GaInMgO$_{4}$ (space group R3m) by DFT-HSE06 => net magnetization 0.00 Bohr magnetons per atom
SrAl4O7 (space group C2/c) by r2SCAN+rVV10 => net magnetization 0.00 Bohr magnetons per atom
AsO$_{5}$P (space group P2$_{1}$2$_{1}$2$_{1}$) by DFT-HSE06 => net magnetization 0.00 Bohr magnetons per atom
BCuHg$_{2}$Se$_{4}$ (space group I-4) by r2SCAN+rVV10 => net magnetization 0.00 Bohr magnetons per atom
Ag$_{4}$La$_{3}$Si$_{4}$ (space group Immm) by DFT-r2SCAN => net magnetization 0.00 Bohr magnetons per atom
Pt$_{2}$SmZn$_{3}$ (space group P6/mmm) by DFT-r2SCAN (remark: 4f moments left out) => net magnetization 0.00 Bohr magnetons per atom
diopside (calcium magnesium metasilicate) (space group C2/c) by DFT-r2SCAN => net magnetization 0.00 Bohr magnetons per atom
FeNiO$_{12}$V$_{4}$ (space group C2) by DFT-r2SCAN => net magnetization 0.33 Bohr magnetons per atom